## TiIr3Al2 (P4/mmm, No. 123)
r2SCAN results
Drude plasma energy ħΩ_p: 5.39 eV
rms Fermi velocity ⟨v_F²⟩^(1/2): 7.26 ×10⁵ m/s
ρλ: 13.7 ×10⁻¹⁶ Ω m²
smallest principal plasma frequency: 5.19 eV
maximum plasma energy ħω_p: 5.78 eV
product of bulk resistivity and mean free path (ρ0λ) along the optimal axis: 12.2 ×10⁻¹⁶ Ω m²